Calculated properties

BEEF-vdW on rev-vdW-DF2 geometries predicts that an ordered monolayer of the thiol C4H10S (R-SH → RS* + ½ H2, R = butyl) on bare CoSi2(111), ending in a Si-Co-Si trilayer (coverage 5.47 molecules nm⁻², 2 per surface cell) (remark: not checked against measurements) has a reaction energy per molecule (from the uncoated surface and the gas, negative if favourable) of -0.72 eV and a work function of the uncoated surface of 5.36 eV.

r2SCAN+rVV10 on rev-vdW-DF2 geometries predicts that an ordered monolayer of the carboxylic acid C12H22O2 (R-COOH → RCOO* + ½ H2, R = undec-10-enyl) on clean Ir(111) single-crystal surface (coverage 3.93 molecules nm⁻², 1 per surface cell) (remark: not checked against measurements; a thicker slab probably binds a little more strongly) has a reaction energy per molecule (from the uncoated surface and the gas, negative if favourable) of -1.73 eV.

rev-vdW-DF2 gives an ordered monolayer of the thiol C11H25NS (R-SH → RS* + H*, R = 11-aminoundecyl, H* on a surface anion) on bare wurtzite ZnO(10-10) (3.98 molecules per nm², 2 per cell) (remark: not checked against measurements) a reaction energy per molecule (from the uncoated surface and the gas, negative if favourable) of -2.74 eV and a reaction energy per area (from the uncoated surface and the gas, negative if favourable) of -10.9 eV/nm².

BEEF-vdW on rev-vdW-DF2 geometries predicts that an ordered monolayer of the thiol C12H10S (R-SH → RS* + H*, R = biphenyl-4-yl, H* on a surface anion) on clean rutile TiO₂(110) slab (coverage 2.61 molecules nm⁻², 1 per surface cell) (remark: not checked against measurements; sensitive to the slab's thickness) has a reaction energy per molecule (from the uncoated surface and the gas, negative if favourable) of -0.94 eV.

r2SCAN+rVV10 on rev-vdW-DF2 geometries gives an ordered monolayer of the thiol C4H10S (R-SH → RS* + ½ H2, R = butyl) on clean ZrN(100) (coverage 3.82 molecules nm⁻², 2 per surface cell) (remark: not checked against measurements) a reaction energy per molecule (from the uncoated surface and the gas, negative if favourable) of -2.36 eV and a work function of the uncoated surface of 2.29 eV.

rev-vdW-DF2 gives an ordered monolayer of the phosphonic acid C2H7O3P (R-PO(OH)2 → RPO3H* + ½ H2, R = ethyl) on clean Ta(110) single-crystal surface (coverage 3.72 molecules nm⁻², 2 per surface cell) (remark: not checked against measurements) a reaction energy per molecule (from the uncoated surface and the gas, negative if favourable) of -3.12 eV, a reaction energy per area (from the uncoated surface and the gas, negative if favourable) of -11.6 eV/nm² and a work function of the uncoated surface of 5.00 eV.

r2SCAN+rVV10 on rev-vdW-DF2 geometries predicts that an ordered monolayer of the phosphonic acid C2H7O3P (R-PO(OH)2 → RPO3H* + H*, R = ethyl, H* on a surface anion) on clean rutile SnO₂(110) slab (coverage 3.11 molecules nm⁻², 2 per surface cell) (remark: not checked against measurements; sensitive to the slab's thickness; a proton has passed between the heads, so the equation gives their average form) has a reaction energy per molecule (from the uncoated surface and the gas, negative if favourable) of -3.81 eV.

rev-vdW-DF2 gives an ordered monolayer of the phosphonic acid C11H25O4P (R-PO(OH)2 → RPO3H* + H*, R = 11-hydroxyundecyl, H* on a surface anion) on clean (-111) surface of monoclinic ZrO₂ (coverage 4.51 molecules nm⁻², 2 per surface cell) (remark: not checked against measurements; a proton has passed between the heads, so the equation gives their average form) a reaction energy per molecule (from the uncoated surface and the gas, negative if favourable) of -3.46 eV and a reaction energy per area (from the uncoated surface and the gas, negative if favourable) of -15.6 eV/nm².